decomposition step of surface-bound cyclic CH2CH2CH2CH2CH2CH to cyclic CH2CH2CH2CH2CHCH plus adsorbed H on Ru(10-15) / r2SCAN+rVV10//rev-vdW-DF2 (remark: the same calculation in rev-vdW-DF2 missed its lab check) / reaction barrier measured from the adsorbed reactant 0.11 eV